## ordered GaAs0.25Sb0.75 in Cm, neutral Sb interstitial (Sb_{i}), 32 atoms per supercell, pure elements as reference
LDA results
remark: doubtful: it includes the strain energy of another functional's geometry
formation enthalpy: 2.50 eV

## Na2AlBS4 in C2
PBEsol results
unit-cell parameter a: 8.694 Å
b-axis lattice constant: 8.155 Å
unit cell dimension c: 6.146 Å
ρ_calc: 2.286 g cm⁻³
average distance from each atom to its closest neighbor: 2.189 Å
mean bond length at the Na site for 4-fold coordination: 2.787 Å

## LaCu2Au in Cmcm
optB86b-vdW results
remark: doubtful: it includes the strain energy of another functional's geometry
enthalpy of formation: -0.33 eV per atom

## SrI2 in R-3m, sheet, 2 layers
HSE06+D3 results
electron affinity (EA): 2.35 eV

## RbKScSbTe4 in P2/m
PET-OMAD-S+D3(BJ) (machine-learned potential) results
enthalpy of formation: -0.87 eV per atom

## SbPS in P1
LDA results
calculated band-gap energy: 0.91 eV

## rubidium metaarsenite (RbAsO2) in Pbcm, neutral Rb vacancy defect (Vac_{Rb}), supercell size: 32 atoms
PBEsol results
cell spin magnetic moment: 1 μ_B
maximum atom-resolved spin moment: 0.124 μ_B

## BaRuIrAs2 in I-4m2, (100) surface, 4.1 Å film
HISS results
WF: 4.43 eV

## Ti2Pt2In in P4/mbm, (100) surface plane, t_film = 11.0 Å
HSE06 results
calculated band-gap energy: 0.00 eV

## AlB4N5 in I-4, neutral N vacancy defect (Vac_{N}) (3-fold site), 30 atoms per supercell, pure elements as reference
HSE06 results
formation enthalpy: 5.88 eV

## dimagnesium germanide (Mg2Ge) in P-62m, (10-10) surface plane, t_film = 18.5 Å
r2SCAN results
average distance from each atom to its closest neighbor: 2.718 Å
separation of the film's two opposite outermost atomic planes: 16.78 Å
minimum interatomic distance: 2.584 Å

## CaPdPtGe2 in I-4m2, neutral Pt vacancy defect (Vac_{Pt}), 25 atoms per supercell, pure elements as reference
optB88-vdW results
formation enthalpy: 1.11 eV

## Ba2Si in Pnma, (001) surface, 14.9 Å film
optB88-vdW results
electron affinity (EA): 2.14 eV

## ordered Zr0.75Ti0.25Te2 in R-3m, 2D form, 3 ML
r2SCAN+SOC results
remark: doubtful
density of states N(E) averaged over approximately E_F ± 0.2 eV: 0.255 states/eV per atom

## ZnCd3Hg6S2Te8 in Cm
Stillinger-Weber (force field) results
bulk modulus: 47 GPa

## In4Ga2PAs5 in Pmm2, neutral As vacancy defect (Vac_{As}) (site 4 of 5), 24 atoms per supercell, pure elements as reference
r2SCAN+rVV10 results
formation enthalpy: 2.50 eV

## Hf5In2 in C2/m
r2SCAN results
Θ_D (elastic): 204.4 K

## WMoRu3Co3 in P-6m2
HSE06 results
density of states N(E) averaged over approximately E_F ± 0.4 eV: 0.451 states/eV per atom

## CaRu2S6 in P-31m
r2SCAN results
remark: doubtful: it includes the strain energy of another functional's geometry
enthalpy of formation: -0.68 eV per atom

## ScNiF5 in C2/c, neutral F vacancy defect (Vac_{F}) (3-fold site), supercell size: 28 atoms
PBEsol+DMFT results
remark: not the ground state
largest long-lived d-shell local moment in the paramagnetic state: 1.931 μ_B
largest instantaneous d-shell magnetic moment: 1.949 μ_B

## Y2Sc2AlN5 in C2/m
PET-OMAD-S (machine-learned potential) results
bulk modulus: 182 GPa

## TiZr2Ga2 in P4/mbm
HSE06 results
net magnetization: 0.46 Bohr magnetons per atom

## CaCu2GeS4 in I-42m, (100) surface, 5.8 Å film
HSE06 results
calculated band-gap energy: 2.26 eV

## ZrTiW2Si8 in C222, neutral Zr-on-W antisite (Zr_{W}), supercell size: 24 atoms
MS2 results
density of states N(E) averaged over approximately E_F ± 0.4 eV: 0.303 states/eV per atom

## NbWMo2Si2Ge6 in Imm2
r2SCAN-L results
volume: 15.1 Å^3/atom

## B20 chromium monogermanide in P213
PBEsol results
volume: 13.0 Å^3/atom

## ScPd5S in P4/mmm, neutral Sc interstitial (Sc_{i}), 28 atoms per supercell, pure elements as reference
MS-B86bl results
remark: doubtful: it includes the strain energy of another functional's geometry
formation enthalpy: -0.22 eV

## Ti2ZrMoC4 in R3m, (11-20) surface plane, t_film = 4.7 Å
HSE06 results
WF: 4.06 eV

## copper cadmium germanium selenide (Cu2CdGeSe4) in Pc
HSE06 results
calculated HOMO-LUMO gap: 1.034 eV

## tantalum(II) oxide (TaO) in Pm-3m, (110) surface plane, t_film = 9.9 Å
r2SCAN results
specific surface energy: 2.94 J/m^2

## AgCdInSe3 in Cm, (010) surface plane, t_film = 4.3 Å
HSE06 results
specific surface energy: 0.23 J/m^2

## Sc6Ru5 in Immm
r2SCAN results
volume: 17.7 Å^3/atom